First-principles data

## one O atom on free-standing graphene with a divacancy whose 4 rim atoms are replaced by O
HSE06-D3(BJ) on r2SCAN+rVV10 geometries results
remark: r2SCAN+rVV10 missed the one such barrier measured; bonds of the sheet break open; changing places with one of the sheet's atoms may be far easier; changing places with one of the sheet's atoms is probably far easier; partly strain, at r2SCAN+rVV10's lattice constant
TS energy for crossing the sheet (free-atom reference): -1.48 eV
energy at the penetration saddle point, ½ O2 reference: 1.20 eV
energy relative to an adatom on the pristine sheet, at the transition state for passing through: 0.12 eV

## one S atom on free-standing monolayer h-BN with a Stone-Wales defect, the relaxed defect's two sides differ, and one is called the upper
rev-vdW-DF2 on r2SCAN+rVV10 geometries results
remark: r2SCAN+rVV10 missed the one such barrier measured; bonds of the sheet break open; new bonds form within the sheet; leaves out a step that changes one of the sheet's bonds; the atom heals the defect; partly strain, at r2SCAN+rVV10's lattice constant
TS energy for crossing the sheet (free-atom reference): -1.82 eV
energy relative to an adatom on the pristine sheet, at the transition state for passing through: -0.84 eV

## one F atom on free-standing graphene with a four-atom hole (one C and its three neighbours) whose 6 rim atoms each carry one H
RPBE-D3(0) on r2SCAN+rVV10 geometries results
remark: r2SCAN+rVV10 missed the one such barrier measured; partly strain, at r2SCAN+rVV10's lattice constant
TS energy for crossing the sheet (free-atom reference): -2.26 eV
energy at the penetration saddle point, ½ F2 reference: -1.29 eV
energy relative to an adatom on the pristine sheet, at the transition state for passing through: -0.73 eV

## single C atom on a freestanding 1H-MoS2 monolayer with one S vacancy in the top surface
HSE06-D3(BJ) on r2SCAN+rVV10 geometries results
remark: r2SCAN+rVV10 missed the one such barrier measured; bonds of the sheet break open; new bonds form within the sheet; partly strain, at r2SCAN+rVV10's lattice constant
TS energy for crossing the sheet (free-atom reference): -2.79 eV